CdZnO2 [No. 160] / DFT (r2SCAN) (remark: doubtful: it includes the strain energy of another functional's geometry) / formation enthalpy -1.36 eV/atom
SnGeSe2 [No. 123] / DFT (r2SCAN) / theoretical band gap E_g 0.00 eV
WTiS2Te2 [No. 156] / r2SCAN+rVV10 / DOS(E_F) 0.398 states/eV per atom
GaAlO3 [No. 148], P = 8 GPa / DFT (PBE) / lattice constant a 4.882 Å / cell length c 13.23 Å / density 5.279 g/cm^3 / average nearest-neighbor distance 1.878 Å / d_min(Ga–first shell) 1.915 Å / maximum distance from Ga to its first-shell neighbors 2.102 Å
In5Sn7 [No. 107] / vdW-DF / mean atomic volume 34.8 Å^3/atom
HfZr4N5 [No. 87], [001] axis strained uniaxially by -1.5% / PET-MAD-S 1.6 (machine-learned potential) / mean atomic volume 11.9 Å^3/atom
SnPb3S4 [No. 65] / DFT (PBE) (remark: doubtful: so small a gap may close between the k-points) / theoretical band gap E_g 0.04 eV
SnSi3O8 [No. 5], -1.5% (001) biaxial strain / DFT (PBEsol) / maximum distance from O to its first-shell neighbors 1.636 Å / strain along the (001) plane normal 0.032 %
VSnS4 [No. 156], -1% (0001) biaxial strain / PET-OMat-S+D3(BJ) (machine-learned potential) / energy relative to the unstrained structure 1.784 meV/atom / avg. in-plane stress (+ = tension) -1.444 GPa
cubic perovskite BaZrO3, +1.6% (110) biaxial strain / DFT-LDA / energy relative to the unstrained structure 7.221 meV/atom / avg. in-plane stress (+ = tension) 5.084 GPa
Co4GeSi3 [No. 146], P = 3 GPa / DFT (r2SCAN) / relative change in volume ΔV/V_0 -1.261 %
β-Li2SO4 [P21/c] / HSE06@PBE / theoretical band gap E_g 7.92 eV
InB2Sb2As [No. 44] / PET-OMat-S (machine-learned potential) / Debye temperature from elastic constants 337.5 K
Sb2WO6 [No. 41], +4.5% (010) biaxial strain / rSCAN (remark: doubtful) / directional harmonic mean hole mass ⟨1/m_h*⟩⁻¹ 2.757 mₑ / energy relative to the unstrained structure 2.289 meV/atom / avg. in-plane stress (+ = tension) -2.091 GPa
MgZn3S2Se2 [No. 156] / DFT (PBEsol) / theoretical band gap E_g 1.48 eV
NiAu [No. 12], -3% (100) biaxial strain / DFT (PBEsol) / magnetic moment per atom 0.16 μB/atom
Mn6IrCoN2 [Fm-3m] / PW91 (remark: doubtful: it includes the strain energy of another functional's geometry) / formation enthalpy -0.21 eV/atom
LuIn3 [No. 221] / DFT (PBEsol) / B_0 63 GPa
ScGaAl2N4 [No. 6], +1.6% (001) biaxial strain / DFT (PBE) / low-frequency dielectric constant 11.0
BaAl2SnO6 [P4/mmm], at 16 GPa / DFT (PBEsol) / lattice constant a 3.701 Å / cell length c 7.207 Å / density 6.829 g/cm^3 / average nearest-neighbor distance 1.962 Å / d_min(Sn–first shell) 2.434 Å / maximum distance from Sn to its first-shell neighbors 2.617 Å
Ni2AgTe4 [Fd-3m] / PET-OMat-S (machine-learned potential) / formation enthalpy -0.16 eV/atom
CoCuGa3 [No. 156], at the lattice parameters of CoCuAl3 / DFT (PBE) / average nearest-neighbor distance 2.431 Å / average Ga-site bond length (first coordination sphere) 2.714 Å
Pb2BiNbO6 [No. 25] / MACE-MPA-0 (machine-learned potential) / mean atomic volume 18.0 Å^3/atom
Pb2GeGa5 [No. 156] / PET-MAD-S 1.6 (machine-learned potential) / mean atomic volume 24.9 Å^3/atom